Relaxed structures from a DFT study of CCCHC(O)CO adsorbed on Rh(100)

They can include metastable forms and reference structures, such as a clean host or a free molecule. Learned potentials proposed many of the starting structures, and made any amorphous part.

A slab (C5HO2Rh80), relaxed in rev-vdW-DF2 with the first 48 atoms held:
88
Lattice="10.7803 0 0 0 10.7803 0 0 0 25" pbc="T T F"
Rh 0 0 6
Rh 2.695 0 6
Rh 5.39 0 6
Rh 8.085 0 6
Rh 0 2.695 6
Rh 2.695 2.695 6
Rh 5.39 2.695 6
Rh 8.085 2.695 6
Rh 0 5.39 6
Rh 2.695 5.39 6
Rh 5.39 5.39 6
Rh 8.085 5.39 6
Rh 0 8.085 6
Rh 2.695 8.085 6
Rh 5.39 8.085 6
Rh 8.085 8.085 6
Rh 1.347 1.347 7.906
Rh 4.043 1.347 7.906
Rh 6.738 1.347 7.906
Rh 9.433 1.347 7.906
Rh 1.347 4.043 7.906
Rh 4.043 4.043 7.906
Rh 6.738 4.043 7.906
Rh 9.433 4.043 7.906
Rh 1.347 6.738 7.906
Rh 4.043 6.738 7.906
Rh 6.738 6.738 7.906
Rh 9.433 6.738 7.906
Rh 1.347 9.433 7.906
Rh 4.043 9.433 7.906
Rh 6.738 9.433 7.906
Rh 9.433 9.433 7.906
Rh 0 0 9.811
Rh 2.695 0 9.811
Rh 5.39 0 9.811
Rh 8.085 0 9.811
Rh 0 2.695 9.811
Rh 2.695 2.695 9.811
Rh 5.39 2.695 9.811
Rh 8.085 2.695 9.811
Rh 0 5.39 9.811
Rh 2.695 5.39 9.811
Rh 5.39 5.39 9.811
Rh 8.085 5.39 9.811
Rh 0 8.085 9.811
Rh 2.695 8.085 9.811
Rh 5.39 8.085 9.811
Rh 8.085 8.085 9.811
Rh 1.342 1.347 11.727
Rh 4.029 1.337 11.715
Rh 6.735 1.325 11.723
Rh 9.434 1.346 11.725
Rh 1.341 4.041 11.725
Rh 6.74 4.028 11.711
Rh 4.028 4.056 11.707
Rh 9.444 4.053 11.702
Rh 1.352 6.743 11.733
Rh 4.048 6.734 11.75
Rh 6.739 6.721 11.709
Rh 9.443 6.764 11.72
Rh 1.348 9.432 11.735
Rh 4.071 9.441 11.767
Rh 6.738 9.418 11.753
Rh 9.406 9.458 11.766
Rh 2.683 2.693 13.543
Rh 10.766 2.701 13.547
Rh 2.666 5.381 13.548
Rh 10.775 5.388 13.542
Rh 0.005 0.007 13.559
Rh 2.687 0.001 13.557
Rh 8.1 0.005 13.643
Rh 5.34 2.661 13.556
Rh 8.085 2.696 13.592
Rh 8.163 5.34 13.611
Rh 0.004 8.092 13.557
Rh 2.696 8.089 13.56
Rh 5.373 10.764 13.629
Rh 5.283 5.308 13.683
Rh 5.403 8.031 13.665
Rh 8.093 8.051 13.654
C 6.775 6.817 14.592
C 6.728 2.173 14.976
C 6.83 5.518 15.106
O 6.76 0.859 15.191
C 5.968 4.594 15.746
C 6.216 3.127 16.064
H 5.264 5.004 16.482
O 5.867 2.691 17.149

A slab (C5HO2Rh80), relaxed in rev-vdW-DF2 with the first 48 atoms held:
88
Lattice="10.7803 0 0 0 10.7803 0 0 0 25" pbc="T T F"
Rh 0 0 6
Rh 2.695 0 6
Rh 5.39 0 6
Rh 8.085 0 6
Rh 0 2.695 6
Rh 2.695 2.695 6
Rh 5.39 2.695 6
Rh 8.085 2.695 6
Rh 0 5.39 6
Rh 2.695 5.39 6
Rh 5.39 5.39 6
Rh 8.085 5.39 6
Rh 0 8.085 6
Rh 2.695 8.085 6
Rh 5.39 8.085 6
Rh 8.085 8.085 6
Rh 1.347 1.347 7.906
Rh 4.043 1.347 7.906
Rh 6.738 1.347 7.906
Rh 9.433 1.347 7.906
Rh 1.347 4.043 7.906
Rh 4.043 4.043 7.906
Rh 6.738 4.043 7.906
Rh 9.433 4.043 7.906
Rh 1.347 6.738 7.906
Rh 4.043 6.738 7.906
Rh 6.738 6.738 7.906
Rh 9.433 6.738 7.906
Rh 1.347 9.433 7.906
Rh 4.043 9.433 7.906
Rh 6.738 9.433 7.906
Rh 9.433 9.433 7.906
Rh 0 0 9.811
Rh 2.695 0 9.811
Rh 5.39 0 9.811
Rh 8.085 0 9.811
Rh 0 2.695 9.811
Rh 2.695 2.695 9.811
Rh 5.39 2.695 9.811
Rh 8.085 2.695 9.811
Rh 0 5.39 9.811
Rh 2.695 5.39 9.811
Rh 5.39 5.39 9.811
Rh 8.085 5.39 9.811
Rh 0 8.085 9.811
Rh 2.695 8.085 9.811
Rh 5.39 8.085 9.811
Rh 8.085 8.085 9.811
Rh 1.341 1.346 11.72
Rh 4.042 1.347 11.733
Rh 9.428 1.344 11.731
Rh 1.347 4.04 11.726
Rh 6.739 4.02 11.745
Rh 9.436 4.055 11.723
Rh 1.351 6.74 11.731
Rh 4.044 6.733 11.735
Rh 6.739 6.729 11.717
Rh 9.44 6.755 11.721
Rh 1.346 9.428 11.722
Rh 4.04 9.432 11.717
Rh 6.736 9.437 11.73
Rh 9.435 9.438 11.717
Rh 6.723 1.343 11.753
Rh 4.058 4.025 11.753
Rh 2.657 2.682 13.547
Rh 10.778 2.692 13.55
Rh 0.007 5.392 13.544
Rh 2.668 5.384 13.544
Rh 5.372 10.749 13.546
Rh 0 10.775 13.55
Rh 2.685 10.772 13.548
Rh 8.112 2.689 13.614
Rh 8.167 5.388 13.63
Rh 0.006 8.095 13.552
Rh 2.696 8.091 13.553
Rh 8.098 10.772 13.553
Rh 5.331 2.641 13.696
Rh 5.294 5.361 13.662
Rh 5.387 8.084 13.653
Rh 8.108 8.114 13.651
C 6.772 7.056 14.651
C 6.823 5.746 15.096
C 7.804 2.985 15.534
C 6.303 3.352 15.584
C 5.944 4.78 15.656
O 5.45 2.414 15.801
H 5.168 5.047 16.384
O 8.535 2.845 16.475

A slab (C5HO2Rh80), relaxed in rev-vdW-DF2 with the first 48 atoms held:
88
Lattice="10.7803 0 0 0 10.7803 0 0 0 25" pbc="T T F"
Rh 0 0 6
Rh 2.695 0 6
Rh 5.39 0 6
Rh 8.085 0 6
Rh 0 2.695 6
Rh 2.695 2.695 6
Rh 5.39 2.695 6
Rh 8.085 2.695 6
Rh 0 5.39 6
Rh 2.695 5.39 6
Rh 5.39 5.39 6
Rh 8.085 5.39 6
Rh 0 8.085 6
Rh 2.695 8.085 6
Rh 5.39 8.085 6
Rh 8.085 8.085 6
Rh 1.347 1.347 7.906
Rh 4.043 1.347 7.906
Rh 6.738 1.347 7.906
Rh 9.433 1.347 7.906
Rh 1.347 4.043 7.906
Rh 4.043 4.043 7.906
Rh 6.738 4.043 7.906
Rh 9.433 4.043 7.906
Rh 1.347 6.738 7.906
Rh 4.043 6.738 7.906
Rh 6.738 6.738 7.906
Rh 9.433 6.738 7.906
Rh 1.347 9.433 7.906
Rh 4.043 9.433 7.906
Rh 6.738 9.433 7.906
Rh 9.433 9.433 7.906
Rh 0 0 9.811
Rh 2.695 0 9.811
Rh 5.39 0 9.811
Rh 8.085 0 9.811
Rh 0 2.695 9.811
Rh 2.695 2.695 9.811
Rh 5.39 2.695 9.811
Rh 8.085 2.695 9.811
Rh 0 5.39 9.811
Rh 2.695 5.39 9.811
Rh 5.39 5.39 9.811
Rh 8.085 5.39 9.811
Rh 0 8.085 9.811
Rh 2.695 8.085 9.811
Rh 5.39 8.085 9.811
Rh 8.085 8.085 9.811
Rh 1.343 1.341 11.739
Rh 6.742 1.347 11.737
Rh 9.437 1.345 11.732
Rh 4.041 1.35 11.719
Rh 1.349 4.044 11.718
Rh 4.047 4.041 11.722
Rh 6.734 4.038 11.729
Rh 9.435 4.048 11.725
Rh 4.033 6.732 11.713
Rh 6.72 6.728 11.713
Rh 1.339 6.756 11.749
Rh 9.445 6.753 11.742
Rh 1.352 9.433 11.748
Rh 4.041 9.437 11.729
Rh 6.749 9.433 11.717
Rh 9.456 9.434 11.733
Rh 2.731 0.012 13.549
Rh 0.007 2.726 13.549
Rh 2.704 2.703 13.548
Rh 8.091 2.723 13.542
Rh 2.699 5.386 13.547
Rh 5.381 5.385 13.55
Rh 8.085 5.386 13.54
Rh 5.384 2.693 13.553
Rh 0.006 5.379 13.55
Rh 8.08 8.013 13.612
Rh 0.001 8.059 13.64
Rh 2.715 8.07 13.551
Rh 5.363 8.066 13.648
Rh 5.393 0.006 13.658
Rh 8.133 0.091 13.653
Rh 0.063 0.068 13.762
C 6.425 9.401 14.651
C 7.734 9.35 15.091
O 10.504 8.55 15.601
C 10.131 9.801 15.62
C 0.412 0.089 15.681
C 8.717 10.207 15.662
H 8.437 0.229 16.355
O 1.102 0.611 16.504

A slab (C5HO2Rh80), relaxed in rev-vdW-DF2 with the first 48 atoms held:
88
Lattice="10.7803 0 0 0 10.7803 0 0 0 25" pbc="T T F"
Rh 0 0 6
Rh 2.695 0 6
Rh 5.39 0 6
Rh 8.085 0 6
Rh 0 2.695 6
Rh 2.695 2.695 6
Rh 5.39 2.695 6
Rh 8.085 2.695 6
Rh 0 5.39 6
Rh 2.695 5.39 6
Rh 5.39 5.39 6
Rh 8.085 5.39 6
Rh 0 8.085 6
Rh 2.695 8.085 6
Rh 5.39 8.085 6
Rh 8.085 8.085 6
Rh 1.347 1.347 7.906
Rh 4.043 1.347 7.906
Rh 6.738 1.347 7.906
Rh 9.433 1.347 7.906
Rh 1.347 4.043 7.906
Rh 4.043 4.043 7.906
Rh 6.738 4.043 7.906
Rh 9.433 4.043 7.906
Rh 1.347 6.738 7.906
Rh 4.043 6.738 7.906
Rh 6.738 6.738 7.906
Rh 9.433 6.738 7.906
Rh 1.347 9.433 7.906
Rh 4.043 9.433 7.906
Rh 6.738 9.433 7.906
Rh 9.433 9.433 7.906
Rh 0 0 9.811
Rh 2.695 0 9.811
Rh 5.39 0 9.811
Rh 8.085 0 9.811
Rh 0 2.695 9.811
Rh 2.695 2.695 9.811
Rh 5.39 2.695 9.811
Rh 8.085 2.695 9.811
Rh 0 5.39 9.811
Rh 2.695 5.39 9.811
Rh 5.39 5.39 9.811
Rh 8.085 5.39 9.811
Rh 0 8.085 9.811
Rh 2.695 8.085 9.811
Rh 5.39 8.085 9.811
Rh 8.085 8.085 9.811
Rh 4.037 1.331 11.731
Rh 6.737 1.35 11.724
Rh 1.342 1.353 11.727
Rh 9.427 1.359 11.711
Rh 4.042 4.024 11.735
Rh 9.437 4.05 11.729
Rh 6.723 4.059 11.741
Rh 1.34 6.738 11.725
Rh 4.049 6.723 11.724
Rh 6.747 6.743 11.726
Rh 9.434 6.746 11.728
Rh 1.346 9.437 11.697
Rh 4.056 9.43 11.729
Rh 6.75 9.438 11.723
Rh 9.428 9.437 11.731
Rh 1.367 4.059 11.762
Rh 8.081 0.013 13.546
Rh 8.086 2.698 13.549
Rh 8.104 5.395 13.549
Rh 5.41 10.773 13.548
Rh 10.75 0.037 13.634
Rh 2.699 2.663 13.551
Rh 5.395 2.666 13.552
Rh 10.773 2.701 13.551
Rh 2.674 5.358 13.617
Rh 5.448 5.359 13.616
Rh 10.767 5.399 13.554
Rh 0.006 8.11 13.632
Rh 5.381 8.056 13.626
Rh 8.075 8.091 13.553
Rh 2.716 8.018 13.678
Rh 2.705 10.76 13.651
C 1.139 9.535 14.586
C 4.102 7.322 15.042
O 4.1 5.99 15.143
C 2.269 9.21 15.298
C 4.107 8.116 16.388
C 3.071 9.141 16.407
O 4.869 7.82 17.293
H 2.895 9.721 17.316

A slab (C5HO2Rh80), relaxed in rev-vdW-DF2 with the first 48 atoms held:
88
Lattice="10.7803 0 0 0 10.7803 0 0 0 25" pbc="T T F"
Rh 0 0 6
Rh 2.695 0 6
Rh 5.39 0 6
Rh 8.085 0 6
Rh 0 2.695 6
Rh 2.695 2.695 6
Rh 5.39 2.695 6
Rh 8.085 2.695 6
Rh 0 5.39 6
Rh 2.695 5.39 6
Rh 5.39 5.39 6
Rh 8.085 5.39 6
Rh 0 8.085 6
Rh 2.695 8.085 6
Rh 5.39 8.085 6
Rh 8.085 8.085 6
Rh 1.347 1.347 7.906
Rh 4.043 1.347 7.906
Rh 6.738 1.347 7.906
Rh 9.433 1.347 7.906
Rh 1.347 4.043 7.906
Rh 4.043 4.043 7.906
Rh 6.738 4.043 7.906
Rh 9.433 4.043 7.906
Rh 1.347 6.738 7.906
Rh 4.043 6.738 7.906
Rh 6.738 6.738 7.906
Rh 9.433 6.738 7.906
Rh 1.347 9.433 7.906
Rh 4.043 9.433 7.906
Rh 6.738 9.433 7.906
Rh 9.433 9.433 7.906
Rh 0 0 9.811
Rh 2.695 0 9.811
Rh 5.39 0 9.811
Rh 8.085 0 9.811
Rh 0 2.695 9.811
Rh 2.695 2.695 9.811
Rh 5.39 2.695 9.811
Rh 8.085 2.695 9.811
Rh 0 5.39 9.811
Rh 2.695 5.39 9.811
Rh 5.39 5.39 9.811
Rh 8.085 5.39 9.811
Rh 0 8.085 9.811
Rh 2.695 8.085 9.811
Rh 5.39 8.085 9.811
Rh 8.085 8.085 9.811
Rh 1.342 1.339 11.726
Rh 6.736 1.348 11.724
Rh 9.427 1.336 11.724
Rh 4.027 1.363 11.741
Rh 1.362 4.037 11.725
Rh 4.061 4.043 11.735
Rh 6.755 4.048 11.731
Rh 9.437 4.029 11.729
Rh 1.347 6.746 11.725
Rh 6.732 6.744 11.727
Rh 9.429 6.739 11.697
Rh 1.339 9.432 11.728
Rh 4.036 9.429 11.728
Rh 6.727 9.439 11.711
Rh 9.428 9.438 11.731
Rh 4.026 6.719 11.762
Rh 5.388 -0.001 13.549
Rh 8.073 0.004 13.546
Rh 8.093 2.676 13.549
Rh 2.69 10.762 13.549
Rh 10.774 0.01 13.553
Rh 2.727 2.637 13.615
Rh 0.03 2.705 13.628
Rh 5.42 2.691 13.551
Rh 2.728 5.412 13.617
Rh 5.422 5.387 13.551
Rh 8.106 5.381 13.65
Rh 2.686 8.098 13.554
Rh 5.385 8.092 13.551
Rh 8.048 8.115 13.634
Rh 10.756 8.079 13.632
Rh 0.068 5.369 13.68
C 9.33 6.946 14.586
C 0.768 3.985 15.044
O 2.101 3.986 15.141
C 9.667 5.825 15.306
C 10.766 3.991 16.397
C 9.748 5.034 16.421
O 0.287 3.232 17.303
H 9.179 5.218 17.335
